DFT results

* CoFeTe2 (space group P-3m1): r²SCAN+rVV10 magnetic moment 0.00 μB per atom
* Cl6Cs2CuSb (space group Fm-3m, no. 225): HSE06 magnetic moment 0.00 μB per atom